DFT results

formula	system	theory	remark	log10(k1/s⁻¹), forward step, T = 200 °C	log10(k1/s⁻¹), forward step, T = 300 °C	log10(k1/s⁻¹), forward step, T = 400 °C	log10 of the site-normalized backward rate constant in s⁻¹ at unit coverages, 300 °C
the reaction NH3* → NH2* + H* on Mo(110) precovered with 7.1 CO per nm²	1.12 nm² cell	harmonic transition-state theory on rev-vdW-DF2	this method missed its lab check on clean surfaces' barriers; the layer rearranges into a higher form than its reference, and a lower one may exist	2.8	4.5	5.7	1.1